Calculated properties

compound & symmetry & system & theory & remark & result \\
\hline
HfO$_2$ in the tetragonal P42/nmc phase with 6.25% tin substitution on the cation sublattice & - & on a (001) polar-phase template at 0% epitaxial strain, in its own energetically favored orientation, one Hf$_{30}$Sn$_2$O$_{64}$ quasirandom configuration & r2SCAN meta-GGA & the same calculation in r2SCAN+rVV10 missed its lab check; the tetragonal cell is distorted, and is tetragonal only on average & mean static permittivity (at fixed strain) 38.0; static permittivity normal to the film (at fixed strain, with its fourfold axis in the film's plane) 51.9; lowest principal static permittivity (at fixed strain) 17.2; middle principal static permittivity (at fixed strain) 44.9; highest principal static permittivity (at fixed strain) 52.0 \\
rhombohedral BTO & - & Be substituting for Ba & DD-RSH-CAM & - & distance from the Be atom to its nearest neighbour, O (charge +2) 1.53 Å; displacement of the Be atom from the lattice site (charge +2) 1.47 Å; distance from the Be atom to its nearest neighbour, O (charge 0) 1.55 Å; displacement of the Be atom from the lattice site (charge 0) 1.56 Å \\
bare NiSi (010) substrate (Pnma axes, b < a, c) & - & C atom (bonded to 2 C and 2 Co) of intact adsorbed dicobalt hexacarbonyl tert-butylacetylene, adsorbed at an areal density of 0.44/nm² & RPBE ΔSCF on r2SCAN+rVV10 geometries & its lab check passed, but had no case like this; the thin slab distorts; the surface is metastable, as it has a lower form; partly dissociated, with a bond stretched by over 18%; a bond of the surface opens & core-level C 1s binding energy (from the Fermi level, calibrated to one measured line) 283.52 eV \\
palladium silicide (Pd$_2$Si) & P$\bar{6}$2m, no. 189 & K diffusing by the vacancy mechanism, Pd-site substitutional–vacancy pair, vacancy also on the Pd site & RPBE on r2SCAN geometries & not checked against measurements; the host rearranges differently round the pair and the lone vacancy & solute-vacancy binding energy (positive if they attract) 0.53 eV \\
argutite (germania) & - & Mn substituting for Ge, total magnetic moment 3 μB for q = 0 and 4 μB for q = -1 & r2SCAN meta-GGA & a lower electronic state was found; such energies were too low in their lab check & vertical photoionization energy (electron release from charge -1) 1.32 eV; vertical emission energy if radiative (hole capture at charge -1) 1.19 eV \\
Ti & P63/mmc & Pd on Ti's site & r2SCAN meta-GGA & - & magnetic moment of Pd 0 μB; shortest Pd-Ti distance 2.84 Å \\
alpha-Al2O3 & R-3c & Mg on Al's site next to Zr on Al's site, charge +1, spin 1/2, about C1 symmetry, nucleus: O with 4 Al at 1.89 to 2.07 Å, 2.37 Å from the atom with the most spin & DD-PBE0 on HSE06 geometries & - & isotropic ¹⁷O hyperfine coupling a -41.8 MHz; axial ¹⁷O hyperfine coupling b (A∥ = a + 2b) -47.1 MHz; quadrupole coupling eQVzz/h of ¹⁷O -3.18 MHz; net spin on the atom (in its Voronoi cell) 0.276 electrons \\
an O vacancy with added 2 H near the interface of HfO2/SiO2 on Si0.75Ge0.25(001) strained to Si & - & 1.3 Å into the amorphous SiO2 from interface 1, the upper (001) face of Si0.75Ge0.25 against SiO2 & TASK & one site in one model; one charge is only metastable; the passivant doesn't stay bonded at the defect; its depth differs with its charge; the same calculation in HSE06 missed its lab check & transition level above valence band of Si0.75Ge0.25 (+2/+1) 1.26 eV; transition level above valence band of Si0.75Ge0.25 (+1/0) -3.86 eV \\
2H-aluminum nitride & - & N vacancy defect adjacent to Y substituting for Al, charge -1, spin 1, about Cs symmetry, nucleus: Y with 4 N at 2.20 to 2.89 Å, part of the defect and with the most spin & PBEsol on HSE06 geometries & the ground state is unsure & net spin on the atom (in its Voronoi cell) 0.467 electrons \\
hafnium nitride (HfN) & Fm$\bar{3}$m, no. 225 & freestanding 1.17 nm thick membrane with (111) surface orientation, made, 9-atomic-layer slab, Hf termination on both surfaces, 300 K, current ∥ [10$\bar{1}$] & r2SCAN meta-GGA & not checked against measurements; magnetic here, unlike the bulk, perhaps spuriously; functionals differ widely on its moments & ballistic conductance per width (Fermi level shifted by -0.2 eV) 8.44 G₀/nm; ballistic conductance per width (Fermi level shifted by -0.1 eV) 8.44 G₀/nm; ballistic conductance per width (Fermi level shifted by +0.1 eV) 8.58 G₀/nm; ballistic conductance per width (Fermi level shifted by +0.2 eV) 9.66 G₀/nm \\
wurtzite GaN & P63mc & F on N's site next to P on N's site, charge +2, Cs symmetry, local vibrational mode: the 4th highest of 4, in a phonon gap & r2SCAN meta-GGA & its lab check passed, but had no case like this & harmonic wavenumber 451 cm-1 \\
nickel monoaluminide (NiAl) & Pm$\bar{3}$m, no. 221 & silver atoms randomly occupying aluminum lattice sites, c = 11.8/100 per lattice site, or 24% relative to Al sites only & DFT (PBEsol) & - & root-mean-square displacement of the atoms from their lattice sites 0.12 Å; largest principal strain against the perfect crystal at equal volume (in any cell, uncertain by up to 2 points) 0.8 % \\
ditantalum nitride (Ta$_2$N) & P$\bar{3}$1m, no. 162 & Cr diffusing by the vacancy mechanism, Ta-site substitutional–vacancy pair, vacancy also on the Ta site & r2SCAN meta-GGA & - & Bader charge of Cr (in the lowest state) 0.68 e; magnetic moment of Cr (in the lowest state) 2.30 μB; relaxation volume (in the lowest state) -7.4 Å³; shortest Cr-N distance (in the lowest state) 2.07 Å \\
amorphous InGaZnO4 & - & O atom (bonded to 1 In, 1 Ga and 2 Zn; to 1 Ga and 3 Zn without the defect; 2.50 Å from the defect) at an O vacancy holding one H (charge -1; as H on metal; the missing O was bonded to 2 In and 2 Zn; nearest metals Zn at 1.8 Å, Zn at 2.0 Å, In at 2.1 Å, In at 2.6 Å and Zn at 3.8 Å) & HSE06 on r2SCAN geometries & such values missed their lab check; a learned potential made the glass; it may ionize in a larger cell; metals trap two of the electrons, and in HSE06 such forms are almost never as stable as charge +1 & quadrupole coupling C_Q of ¹⁷O -3.37 MHz \\
W(001)/Hf$_{0.5}$Zr$_{0.5}$O$_2$ (orthorhombic)/W(001) + 6.0 O/nm² & - & O atom (bonded to 1 Zr at 2.12 Å, 2 W at 2.15 to 2.17 Å and 1 La at 2.53 Å; bonded to the added La; 1.5 Å outside the electrode's outer plane that the polarization points towards) at La on Zr's site (2.7 Å into the orthorhombic Hf0.5Zr0.5O2 from the electrode's outer plane that the polarization points towards) in a stack & r2SCAN meta-GGA & one small model of the interface; the stack has a lower, rebuilt form; includes a wider rearrangement of the stack & Bader charge of O (ground state) -1.31 e \\
O vacancy near the interface of HfO$_2$/SiO$_2$ on the Si(001) substrate & - & depth 2.8 Å into a-HfO$_2$ from the second SiO$_2$–HfO$_2$ interface (interface 3), bonded to 4 Hf & HISS & one site in one model; shallow levels aren't counted; the defect moves or rebonds away from this site; a lower structure may be missing & stable charge with the Fermi level at the VBM of Si 2 e; stable charge with the Fermi level at the CBM of Si 0.00 e \\
layered hexagonal (held flat) AlN with B on 16.7% of the cation sites and Lu on 16.7% of the cation sites & - & stress-free, one quasi-random Al32B8Lu8N48 cell & r2SCAN+rVV10 & - & effective coordination number of Al 3.8; mean bond length of Al 1.901 Å; effective coordination number of B 2.7; mean bond length of B 1.470 Å; effective coordination number of Lu 4.5; mean bond length of Lu 2.188 Å \\
cubic yttria & - & O self-interstitial adjacent to Hf substituting for Y, charge 0, spin 1/2, on the Y site with 6 O at a mean 2.28 Å, about C1 symmetry, nucleus: Y with 6 O at 2.25 to 2.30 Å, 4.15 Å from the atom with the most spin & PBEsol on HSE06 geometries & this charge is never the stable one & net spin on the atom (in its Voronoi cell) 0.006 electrons \\
CH3CHOH adsorbed on Ru(0001) precovered with 1.9 (Cp) per nm² & - & 1.59 nm² cell & rev-vdW-DF2 & this method missed its lab check on clean surfaces; the clean surface's cell may differ in width & change in adsorption energy from the clean surface (positive if weaker) 0.22 eV \\
cluster of 2 Ta atoms on adsorbate-free Ge(100) in the p(2×2) buckled-dimer reconstruction & - & most stable structure found, including reactions with the surface & DFT (PBEsol) & the same calculation in r2SCAN+rVV10 missed its lab check; may include a change of the surface itself; an atom lies within the surface; the lowest form lies wholly beneath the top layer; it reacts with the surface, and a lower structure may well be missing & binding energy per atom against isolated adatoms (positive if bound) -0.21 eV \\
copper (Cu) & Fm$\bar{3}$m, no. 225 & Ta-P complex formed by replacing two Cu atoms with one Ta and one P, 108 atoms in the defect-free supercell & r2SCAN meta-GGA & this method missed its lab check on indium's pairs in Cu and Ag & binding energy (of the most stable configuration found, positive if they attract) 0.324 eV \\
the gas-phase ligand exchange RuH2Cl2 + SiH4 → RuH3Cl + SiH3Cl & - & - & PW6B95-D3(BJ)//ωB97X-D3(BJ) & not checked against measurements; DFT didn't confirm the whole path & transition-state enthalpy at 298 K (relative to the separated reactants, singlet path, step 2 of 2) 17.6 kJ/mol \\
reaction Zr(cyclo[CCHCHCHCH])* → Zr* + cyclo[CCHCHCHCH]* on Al-terminated D023-ZrAl3(110) & - & - & rev-vdW-DF2 & this method puts whole depositions too far uphill & reaction energy (each species adsorbed separately) 1.69 eV \\
(001)-oriented monoclinic HfO$_2$ on amorphous SiO$_2$ & - & O atom (bonded to 4 Hf at 2.11 to 2.32 Å; 2.5 Å from the defect's centre; 2.5 Å into the monoclinic HfO2 from the interface) at an O vacancy (charge 0; 3.5 Å into the monoclinic HfO2 from the interface) in a stack & PBEsol ΔSCF on HSE06 geometries & atoms' shifts narrowly missed their lab check; one small model of the interface & core-level O 1s binding-energy shift (relative to the same atom without the defect) 0.14 eV; initial-state part of the O 1s shift (relative to the same atom without the defect) 0.22 eV; final-state (screening) part of the O 1s shift (relative to the same atom without the defect) -0.08 eV \\
oxygen vacancy in amorphous In–W–O (In:W = 14:1) & - & site mean & HSE06 + transition-state theory with r2SCAN prefactors & a learned potential made the glass; not checked against measurements; leaves out hops that are too fast for the theory, which lowers the mean & log10 of the lowest-barrier hop's rate per second (charge +2, the vacancy moves, at 100 °C) 4.5; log10 of the lowest-barrier hop's rate per second (charge +2, the vacancy moves, at 250 °C) 6.8; log10 of the lowest-barrier hop's rate per second (charge +2, the vacancy moves, at 400 °C) 8.2 \\
surface step Co(CO)$_4$(ads) → Co(CO)$_3$(ads) + CO(ads) on Co/Si-terminated CoSi(100) with a preadsorbed CO coverage of 3.4 nm⁻² & - & periodic surface cell of 1.17 square nanometres & harmonic transition-state theory on RPBE//rev-vdW-DF2 & it may split as it lands; only an estimate, as no saddle converged; may be too fast, as any rise to the separated fragments isn't counted & log10 of the forward rate constant in s⁻¹ (200 °C) 13.0; log10 of the forward rate constant in s⁻¹ (300 °C) 13.1; log10 of the forward rate constant in s⁻¹ (400 °C) 13.1 \\
the gas-phase dissociation Se(NHMe)(NEtMe) → Se(NHMe) + NEtMe & - & - & ωB97M-V//ωB97X-D3(BJ) & not checked against measurements & bond dissociation energy at 0 K 1.81 eV \\
Si$_3$H$_8$* dissociation into SiH$_3$SiH$_2$SiH$_2$* and H* on Si-terminated NbSi$_2$(10$\bar{1}$2) with 5.2 preadsorbed I atoms per nm² & - & periodic surface cell of 1.53 square nanometres & rev-vdW-DF2 & not checked against measurements; an adsorbed state may be short-lived; the layer rearranges into a higher form than its reference, and a lower one may exist & reaction energy (each species adsorbed separately) -0.61 eV \\
(001) facet of monoclinic-phase HfO$_2$, fluorinated to 7.6 bridging F per nm² & - & Zn atom (bonded to 2 C, and to O of the surface) of intact adsorbed ZnEt2, adsorbed at an areal density of 0.95/nm² & HSE06 ΔSCF on r2SCAN+rVV10 geometries & its lab check passed, but had no case like this; one of several forms of this termination; the surface is metastable, as it has a lower form; its calibration, in a metal, may not carry over & core-level Zn 2p3/2 binding energy (from the vacuum level of the adsorbate-free surface, calibrated to one measured line) 1027.32 eV \\
OsAl & Pm$\bar{3}$m, no. 221 & freestanding 1.91 nm thick membrane with (110) surface orientation, made, 9-layer slab & PBEsol on rescaled r2SCAN geometries & this method missed its lab check on elements' work functions & work function 4.98 eV \\
supported Co6 cluster on low-cristobalite SiO$_2$(101) covered with OSiMe3 at 2.4 groups/nm² and OH at 2.4 groups/nm² & - & most favorable stacked or standing-up configuration & r2SCAN+rVV10 & may include a change of the surface itself; an atom lies within the surface & shortest Co-Co distance within the cluster 2.23 Å; shortest distance to a surface H atom 2.02 Å; net Bader charge on the cluster 0.24 e; net Hirshfeld spin moment on the cluster 13.7 μB; adhesion energy against the free cluster frozen in this shape (positive if bound) 1.29 eV \\
polar orthorhombic (Pca21) Hf0.5Zr0.5O2 with Er on 6.25% of the cation sites and compensating vacancies on 1.56% of the O sites & - & (001) film at 0% biaxial strain, one quasi-random Hf15Zr15Er2O63 cell, uniform polarization reversal with the polar and spacer layers swapping roles & r2SCAN+rVV10 & - & mean travel of the anions relative to the cations 0.535 Å; effective charge of an anion over its travel -1.96 e \\